Simulation summary

Within HSE06, cubic Sr2SnRuO6 (space group Fm-3m) is found to have a calculated E_g^dir of 1.40 eV.